According to HSE06 hybrid DFT, hydrogen at an interstitial site next to hafnium-site titanium (H_{i}–Ti_{Hf}) in ferroelectric orthorhombic HfO2 (charge +2, spin 1/2, about C1 symmetry, nucleus: O with 1 Ti at 1.89 Å and 2 Hf at 2.23 to 2.55 Å, 2.23 Å from the atom with the most spin) (remark: the electron may be partly the host's own) has an isotropic ¹⁷O HFCC of -51.8 MHz, an anisotropic ¹⁷O hyperfine coupling constant b (A∥ = a + 2b) of -72.6 MHz, a quadrupolar coupling constant χ of oxygen-17 of -6.68 MHz, an asymmetry parameter of the electric-field-gradient (EFG) tensor of 0.48, a net unpaired spin inside the atomic Voronoi polyhedron of 0.457 electrons and a PAW-sphere s spin population of the atom of 0.010 electrons. At the DD-PBE0 on HSE06 geometries level, Ge on Zr's site next to La on Zr's site in monoclinic ZrO2 in P21/c (charge 0, spin 1/2, about C1 symmetry, nucleus: O with 1 Ge at 1.87 Å, 1 O at 2.15 Å, 1 Zr at 2.17 Å and 1 La at 2.52 Å, 2.15 Å from the atom with the most spin) (remark: a lower, rearranged state exists) shows an isotropic ¹⁷O HFCC of -58.4 MHz, an anisotropic ¹⁷O hyperfine coupling constant b (A∥ = a + 2b) of -66.8 MHz, a quadrupolar coupling constant χ of oxygen-17 of 7.20 MHz and a net unpaired spin inside the atomic Voronoi polyhedron of 0.409 electrons. At the HSE06 hybrid DFT level, an oxygen self-interstitial next to aluminum-site yttrium (O_{i}–Y_{Al}) in α-Al2O3 in R-3c (charge +2, spin 1, about C1 symmetry, nucleus: O with 3 Al at 1.80 to 1.89 Å and 1 Y at 2.21 Å, 2.16 Å from the atom with the most spin) shows an isotropic ¹⁷O HFCC of -25.3 MHz, an anisotropic ¹⁷O hyperfine coupling constant b (A∥ = a + 2b) of -18.9 MHz, a quadrupolar coupling constant χ of oxygen-17 of 3.04 MHz, an asymmetry parameter of the electric-field-gradient (EFG) tensor of 0.89, a net unpaired spin inside the atomic Voronoi polyhedron of 0.219 electrons and a PAW-sphere s spin population of the atom of 0.008 electrons.